DFT results

DFT-PBEsol gives Ge4S3Te in C2/m a bulk modulus B_0 of 66 GPa.
PET-OMAD-S+D3(BJ) (machine-learned potential) gives K2AuAs in Cmcm a bulk modulus B_0 of 28 GPa.
DFT-PBEsol predicts that Ti3Ir2Pt in P4/mmm has a bulk modulus B_0 of 235 GPa.
PET-OMat-S (machine-learned potential) predicts that NbTa2W3 in P-3m1 has a bulk modulus B_0 of 235 GPa.
DFT-PBEsol predicts that HfZr4Zn in P4/mmm has a bulk modulus B_0 of 102 GPa.
PET-OMAD-S (machine-learned potential) gives BaAs in P-6m2 a bulk modulus B_0 of 32 GPa.
DFT-PBEsol gives RaPdBr6 in R-3m a bulk modulus B_0 of 22 GPa.
DFT-PBEsol predicts that CdZn5S4Se2 in P3m1 has a bulk modulus B_0 of 70 GPa.
EAM (force field) gives CoCuPd8 in Cmmm a bulk modulus B_0 of 185 GPa.
DFT-PBEsol gives Ag3CuIn2 in Pm a bulk modulus B_0 of 100 GPa.
SevenNet-l3i5 (machine-learned potential) gives Sc2GaAlN4 in P3m1 a bulk modulus B_0 of 160 GPa.
PET-OMAD-S+D3(BJ) (machine-learned potential) predicts that SrCuInSe3 in P21/m has a bulk modulus B_0 of 51 GPa.
Stillinger-Weber (force field) gives Hg2Zn2Se3Te in R3m a bulk modulus B_0 of 60 GPa.
MACE-MPA-0 (machine-learned potential) predicts that CsAuZnSe2 in Cmme has a bulk modulus B_0 of 17 GPa.
SevenNet-l3i5 (machine-learned potential) predicts that Ti4WRu3 in I4/mmm has a bulk modulus B_0 of 220 GPa.
PET-OMat-S (machine-learned potential) gives K2AcSbSe4 in P2/m a bulk modulus B_0 of 31 GPa.
MACE-MPA-0 (machine-learned potential) gives MoRhP in P-62m a bulk modulus B_0 of 302 GPa.
MACE-MPA-0 (machine-learned potential) gives Al5P2As3 in I-4m2 a bulk modulus B_0 of 89 GPa.
DFT-HSE06 predicts that TiPtAg in I4mm has a bulk modulus B_0 of 160 GPa.
DFT-PBEsol predicts that Sr2Ir2AlSi in P4mm has a bulk modulus B_0 of 50 GPa.
PET-MAD-S 1.6 (machine-learned potential) predicts that Cs2Ba2BiSb in P-4m2 has a bulk modulus B_0 of 16 GPa.
DFT-HSE06 gives CuIr3 in Cmmm a bulk modulus B_0 of 318 GPa.
SevenNet-0 (machine-learned potential) predicts that Ni2CuIn in I4/mmm has a bulk modulus B_0 of 155 GPa.
DFT-PBEsol predicts that Cd3Mg3S4Te2 in P3m1 has a bulk modulus B_0 of 50 GPa.